Simulation summary

tetragonal Pd3Fe4 (I4/mmm, no. 139), on the lattice of Fe4Co3; DFT (PBEsol); density of states within about 0.2 eV of the Fermi level 1.109 states/eV per atom; spin polarisation near the Fermi level -41.73 %; largest spin moment on one atom 2.765 μB
tetragonal Al2Mn (P4/mmm, no. 123); DFT-LDA; density of states within about 0.2 eV of the Fermi level 0.842 states/eV per atom; mean Fermi velocity 2.826 10⁵ m/s; spin polarisation near the Fermi level 24.23 %; largest spin moment on one atom 0.807 μB